DFT results

Calculations on the (100) facet of ordered Sn0.75Si0.25 [I-42d, No. 122] with r²SCAN (remark: on (100), N next to Si, H to Sn) yield a NH3 dissociation barrier starting from the gas-phase molecule at the r2SCAN level of 0.53 eV, a r2SCAN E_act for NH3_ads dissociation of 1.38 eV, a NH3 dissociation TS energy (r2SCAN) of 0.53 eV and an EFS(NH3 dissociation, adjacent fragments, r²SCAN) of -0.67 eV. Calculations on ErPdCu4 [F-43m, No. 216] with r²SCAN yield a bulk modulus K of 138 GPa. Calculations on the neutral selenium vacancy in Li7BiSe2 [C2/m, No. 12] with r²SCAN yield a change in total cell magnetization due to one vacancy of 0.00 μ_B. With r²SCAN, we obtain for ZrPtSi [Pnma, No. 62] a theoretical density of 10.64 g cm⁻³, a decomposition energy (negative if stable) of -119 meV per atom, a cohesive energy (E_coh) of 6.57 eV per atom and a DOS(EF) of 0.08 per eV per atom. Calculations on Ti4Sb2S11 [P-1, No. 2] with r²SCAN+rVV10 yield a bulk modulus K of 27 GPa. Calculations on Bi2Ge2O7 [I-42d] with r²SCAN yield a net magnetization of 0.00 μB per atom. With r²SCAN, we obtain for the (0001) facet of Ni3Ir4Zn [P-6m2, No. 187] (slab: large) an adsorption energy of H2O calculated with the r²SCAN functional of -0.60 eV, an adsorption energy of NH3 calculated with the r²SCAN functional of -1.07 eV and a r2SCAN adsorption energy difference (H2O minus NH3) of 0.46 eV. Calculations on Ba2ScIr2O2 [I4/mmm, No. 139] with r²SCAN yield a bulk modulus K of 84 GPa. Calculations on Bi16Ti14RuWO56 [C2, No. 5] with HSE yield a calculated band gap Eg of 1.19 eV. Calculations on CsBaSr2Mg7Al9N16 [P1] with r²SCAN, harmonic yield a r2SCAN frequency of the lowest optical mode at Γ (negative values denote imaginary frequencies) of 64 cm⁻¹, a maximum Γ-point phonon frequency ω_max (r²SCAN, no non-analytic term correction) of 826 cm⁻¹, a lowest cell-doubling phonon frequency (r2SCAN, negative if imaginary) of 52 cm⁻¹, a wavenumber of the largest imaginary mode at the r²SCAN level (written as negative, 0 if absent) of 0 cm⁻¹, a highest phonon frequency calculated with r2SCAN of 855 cm⁻¹ and an average phonon frequency ⟨ω⟩ calculated with r2SCAN of 413 cm⁻¹. Calculations on K2SbOF5 [C2/m, No. 12] with r²SCAN+rVV10 yield a calculated band gap Eg of 3.92 eV. With r²SCAN, we obtain for RaPdSi [Pnma, No. 62] an E_f of -0.62 eV per atom. Calculations on alpha-FeP4 [P21/c] with r²SCAN yield a net magnetization of 0.00 μB per atom. With rev-vdW-DF2, we obtain for Ga6SnO10F2 [C2/m, No. 12] a theoretical density of 5.62 g cm⁻³ and a decomposition energy (negative if stable) of 16 meV per atom. Calculations on the (010) facet of double perovskite Ca2MgTeO6 with r²SCAN yield a surface formation energy of 1.45 J/m². With r²SCAN, we obtain for TiSn4Ge3O12 [R-3, No. 148] a shear modulus G of 26 GPa and a Young modulus of 62 GPa.